First-principles data

[GGA-PBEsol] Rh₇Co₂ (space group P3̄1m, #162), neutral cobalt vacancy (V_Co), Rh-rich case, periodic cell with 27 atoms (remark: not the ground state): formation energy = 2.2 eV
[GGA-PBEsol] Zn3Ga3Al (space group R-3), neutral He interstitial, 28-atom cell, from the pure elements: formation energy = 2.0 eV
[r²SCAN] Sc₂ZrAl₅ (space group I4/mmm, #139), neutral zirconium vacancy (V_Zr), 32-atom simulation cell, with respect to the elemental phases: formation energy = 3.0 eV
[PET-OMat-S (machine-learned potential)] BaZn₂Ga₆ (space group P4/mmm, #123), neutral gallium vacancy (V_Ga) (10-fold site), 36-atom simulation cell, with respect to the elemental phases: formation energy = 0.2 eV
[r2SCAN+D3(BJ)] RbTaSBr₄ (space group C2, #5), neutral bromine vacancy (V_Br) (2-fold site), 28-atom simulation cell, with respect to the elemental phases: formation energy = 3.0 eV
[PET-MAD-S 1.6 (machine-learned potential)] HfSnS₂Te₂ (space group P3m1, #156), neutral tin vacancy (V_Sn) (next to 6 S), 36-atom simulation cell, with respect to the elemental phases (remark: doubtful: it includes the strain energy of another functional's geometry): formation energy = 6.6 eV
[PET-OMAD-S (machine-learned potential)] BaPtPd₂Ga₄ (space group R3̄m, #166), neutral nitrogen in an interstitial position (Nᵢ), 32-atom simulation cell, with respect to the elemental phases: formation energy = 0.9 eV
[GAM] ordered Ba₀.₅Ca₀.₅Au (space group Fm3̄m, #225), neutral calcium on the gold site (Ca_Au), 32-atom simulation cell, with respect to the elemental phases (remark: doubtful: it includes the strain energy of another functional's geometry): formation energy = 2.3 eV
[GGA-PBEsol] SrRh₄Si₃ (space group P4/mmm, #123), neutral silicon on the rhodium site (Si_Rh), 32-atom simulation cell, with respect to the elemental phases: formation energy = 1.2 eV
[MACE-MPA-0 (machine-learned potential)] YNbAsO (space group P4/nmm), neutral As vacancy, 32-atom cell, from the pure elements: formation energy = 2.4 eV
[HSE] Cd₆SSe₅ (space group P31m, #157), neutral sulfur on the selenium site (S_Se) (site 1 of 2), 36-atom simulation cell, with respect to the elemental phases: formation energy = 0.0 eV
[PET-MAD-S 1.6 (machine-learned potential)] ordered Si₀.₅Ge₀.₅ (space group R3m, #160), neutral silicon vacancy (V_Si) (site 2 of 8), Si-rich case, periodic cell with 48 atoms: formation energy = 3.2 eV
[r²SCAN] Hf₆CN₂ (space group P3̄1m, #162), neutral carbon interstitial (Cᵢ), 27-atom simulation cell, with respect to the elemental phases: formation energy = -2.0 eV
[vdW-DF3-opt1] HgZn2SeTe2 (space group P1), neutral Hg interstitial, 24-atom cell, from the pure elements (remark: doubtful: it includes the strain energy of another functional's geometry): formation energy = 1.7 eV
[r²SCAN] In₃As₂Sb (space group P6₃mc, #186), neutral antimony vacancy (V_Sb), 36-atom simulation cell, with respect to the elemental phases: formation energy = 2.1 eV
[HSE] CaCuIn₄ (space group P2₁/m, #11), neutral indium on the copper site (In_Cu), 24-atom simulation cell, with respect to the elemental phases (remark: doubtful: it includes the strain energy of another functional's geometry): formation energy = 1.4 eV
[r²SCAN] RbCrSnSe₄ (space group Pm, #6), neutral selenium vacancy (V_Se) (site 2 of 4), 28-atom simulation cell, with respect to the elemental phases (remark: doubtful: the cells may differ in a second way, such as a distortion that only some of them made, so their differences needn't come from the stated change): formation energy = 1.8 eV
[GGA-PBEsol] Mg2STe (space group I-42d), neutral Te-on-S antisite, 32-atom cell, from the pure elements: formation energy = 1.3 eV
[GGA-PBEsol] HfPdCu (space group P4/nmm, #129), neutral copper vacancy (V_Cu), 24-atom simulation cell, with respect to the elemental phases: formation energy = 1.4 eV
[DFT-LDA] Zr₈NO₃ (space group C2/m, #12), neutral oxygen interstitial (Oᵢ), 36-atom simulation cell, with respect to the elemental phases (remark: doubtful: it includes the strain energy of another functional's geometry): formation energy = -6.0 eV
[PET-OMat-S (machine-learned potential)] ordered Sc₀.₇₅Ga₀.₂₅N (space group C2/m, #12), neutral nitrogen vacancy (V_N) (next to 1 Ga and 5 Sc), 32-atom simulation cell, with respect to the elemental phases: formation energy = 3.2 eV
[HSE] Hf₂Zr₂Al₃ (space group Cmmm, #65), neutral hafnium vacancy (V_Hf), 28-atom simulation cell, with respect to the elemental phases (remark: doubtful: it includes the strain energy of another functional's geometry): formation energy = 2.5 eV
[HSE] Mg₂Pt₅Cu (space group I4/mmm, #139), neutral copper on the magnesium site (Cu_Mg), 32-atom simulation cell, with respect to the elemental phases (remark: doubtful: it includes the strain energy of another functional's geometry): formation energy = 2.0 eV
[r2SCAN+SOC] Ca₃Pd₂Au (space group Cmmm, #65), neutral carbon in an interstitial position (Cᵢ), 24-atom simulation cell, with respect to the elemental phases (remark: doubtful: it includes the strain energy of another functional's geometry): formation energy = 1.9 eV
[r2SCAN+SOC] TaV₅Rh₂ (space group P4̄m2, #115), neutral rhodium on the vanadium site (Rh_V) (site 1 of 2), 32-atom simulation cell, with respect to the elemental phases: formation energy = -0.2 eV
[r²SCAN] MgCu4Sn-type MgYNi₄, neutral magnesium vacancy (V_Mg), 24-atom simulation cell, with respect to the elemental phases: formation energy = 1.3 eV
[GGA-PBEsol] PdAg₃ (space group P6₃/mmc, #194), neutral palladium vacancy (V_Pd), Pd-rich case, periodic cell with 24 atoms: formation energy = 1.1 eV
[HSE] Y2ScAlN4 (space group I-4), neutral Sc-on-Al antisite, 40-atom cell, from the pure elements (remark: doubtful: it includes the strain energy of another functional's geometry): formation energy = -1.2 eV
[HSE] In₂AlN₂As (space group Imm2, #44), neutral nitrogen on the arsenic site (N_As), 30-atom simulation cell, with respect to the elemental phases (remark: doubtful: it includes the strain energy of another functional's geometry): formation energy = 0.3 eV
[r2SCAN+rVV10] Hf₆FeNi (space group C2/m, #12), neutral hydrogen in an interstitial position (Hᵢ), 32-atom simulation cell, with respect to the elemental phases: formation energy = -0.7 eV
[MACE-MPA-0 (machine-learned potential)] Ti4CrCN4 (space group R-3m), neutral H interstitial, 40-atom cell, from the pure elements: formation energy = 1.4 eV
[r²SCAN] Ti₃S₅Te (space group P3m1, #156), neutral sulfur vacancy (V_S) (site 5 of 5), 36-atom simulation cell, with respect to the elemental phases (remark: doubtful: it includes the strain energy of another functional's geometry): formation energy = 2.9 eV